DFT results

## Zr3Si3N8 (R3), under uniaxial strain of +1% in the [0001] direction
PBE0@PBE results
computed smallest direct gap: 4.466 eV

## ScInAl2O6 (P-3m1)
r2SCAN results
hole mass (harmonic mean over directions): 1.596 m_e

## BaSrTi2O6 (Fm-3m), +1% biaxial strain in the (111) plane
PBE results
volume: 12.9 Å³ per atom

## wurtzite AlAs
HSE06 results
computed band gap: 2.39 eV
measured: AlAs (F-43m): band gap 2.2 eV (298 K)

## GaSe, 2D sheet, strained +1.5% along both in-plane axes
SCAN results
ionization potential: 5.97 eV

## BiMnO3 (P4mm)
rev-vdW-DF2 results
density: 8.521 g/cm³
mean distance to the nearest neighbour: 2.031 Å
lattice constant a: 3.883 Å
lattice constant c: 4.031 Å
shortest distance from Bi to another atom: 2.400 Å
measured: BiMnO3 (perovskite): density 8.43 g/cm³ (from unit-cell volume)

## wurtzite AlSb (P63mc), biaxially strained by +2% in the (10-10) plane
GW (G0W0@PBE) results
remark: doubtful: the k-points may have missed a band edge, or a crossing of bands
computed band gap: 1.36 eV
measured: unstrained AlSb (zincblende, F-43m): band gap 1.6 eV (0 K)

## GaScAl2O6 (Imm2)
PBEsol results
energy of formation: -2.86 eV per atom

## WMoS2Te2 (Cm), biaxially strained by +0.75% in the (100) plane
rev-vdW-DF2 results
hole mass (harmonic mean over directions): 1.295 m_e
energy relative to the unstrained cell: 1.217 meV/atom
mean in-plane stress, positive in tension: 1.309 GPa

## Rb5CuSe3 (P-62m)
HSE06 results
computed band gap: 1.31 eV

## PdPt3Ge4 (Pm), biaxially strained by +0.75% in the (010) plane
PBE results
lattice constant a: 5.866 Å
lattice constant b: 3.678 Å
lattice constant c: 6.260 Å
density: 12.08 g/cm³
mean distance to the nearest neighbour: 2.519 Å
shortest distance from Ge to its first shell of neighbours: 2.512 Å

## CdGeTi2O6 (R3), on the lattice of MgGeTi2O6
r2SCANh results
computed smallest direct gap: 2.573 eV

## BaCrO2 (P4/mmm), biaxially strained by -2% in the (001) plane
PBEsol results
computed band gap: 0.00 eV

## Ni2PdIn3 (Cmmm), biaxially strained by +1% in the (001) plane
r2SCAN results
density of states within about 0.2 eV of the Fermi level: 0.490 states/eV per atom
energy relative to the unstrained cell: 2.715 meV/atom
mean in-plane stress, positive in tension: 2.294 GPa

## ZrVS4 (Pc), ferromagnetic (001) sheets with alternating magnetization
PBEsol results
density: 4.291 g/cm³
mean distance to the nearest neighbour: 2.394 Å

## MnFeCo2 (Imm2), +2.4% biaxial strain parallel to (001), zero out-of-plane strain
PBEsol results
net moment: 2.25 μB per atom